Calculations on a free-standing 0.67 nm thick (100) film of NbP in I41md (4 atomic layers, with 2.6 Cl atoms/nm² adsorbed in an ordered layer on the top face, 300 K, current along [010]) with PBEsol + non-self-consistent spin-orbit coupling on rescaled r2SCAN geometries (remark: not checked against measurements) yield a ballistic electrical conductance per unit transverse length of 3.46 G₀/nm, a conductance per unit cross-section in the ballistic limit of 0.404 ×10¹⁵ S/m², an area-normalized ballistic conductance relative to bulk of 6.94, a bulk-normalized conductivity (CRTA, same τ as bulk) of 3.77 and a ballistic conductance relative to the clean film along the same crystal direction of 0.852. With PBEsol on r2SCAN geometries, we obtain for Sb on W's site in amorphous W2C (mean over sites) (remark: not checked against measurements; a learned potential made the glass; only 1 site gave a value; sites were chosen for an easy hop of the host's atom) a migration barrier into a neighboring W vacancy of 0.70 eV and a vacancy-assisted diffusion activation energy measured from the W self-diffusion value (difference of migration barriers, less the binding to the vacancy) of 0.30 eV. Calculations on an ordered monolayer of the sulfonic acid C18H38O3S (R-SO3H → RSO3* + ½ H2, R = octadecyl) on unmodified aluminum (111) (3.63 molecules per nm², 1 per cell) with r2SCAN+rVV10 on rev-vdW-DF2 geometries (remark: not checked against measurements; a thicker slab binds a little more weakly) yield a ΔE_rxn per molecule (vs uncoated surface + gas, negative if favourable) of -3.59 eV. With binary-encounter-Bethe (BEB) theory on G0W0 levels//ωB97X-D3(BJ), we obtain for gaseous In(SH) (name: (sulfanyl)indium) (remark: not checked against measurements) a total electron-impact ionization cross section at 10 eV of 0.569 Å², a total electron-impact ionization cross section at 12 eV of 1.52 Å², a total electron-impact ionization cross section at 15 eV of 3.14 Å², a total electron-impact ionization cross section at 20 eV of 5.25 Å², a total electron-impact ionization cross section at 30 eV of 7.68 Å² and a total electron-impact ionization cross section at 50 eV of 9.29 Å².